Calculated properties

[r²SCAN shifted to the HSE06 gap] orthorhombic intermetallic BaCaSn in Pnma: n_a(589 nm) = 3.42, refractive index for 589 nm light polarised parallel to the b-axis = 3.42, real part of the refractive index for E ∥ c at 589 nm = 3.87
[r²SCAN+rVV10 shifted to the HSE06 gap] DyHI2 in R3m: real part of the refractive index at 589 nm with the electric field perpendicular to c = 2.45, real part of the refractive index for E ∥ c at 589 nm = 2.41